Calculated properties

compound & functional & remark & d-band centre of top-layer Ir with respect to EF [eV] \\
\hline
Ir3Ga surface alloy on Ir(111), confined to the top layer & r²SCAN+rVV10 & the added element's arrangement is assumed & -2.09 \\